Computed values

When Zr2TiB6 in R-3m is calculated with GGA-PBEsol, the v_L (polycrystal) is 10.08 km s⁻¹, the v_t (polycrystal) is 6.550 km s⁻¹ and the elastic Debye temperature θ_D is 1007 K.
When TaSiC2 in P3m1 is calculated with MS2, the mean density of states in a window of roughly ±0.2 eV centred on E_F is 0.468 states/eV per atom and the mean Fermi speed is 3.350 10⁵ m/s.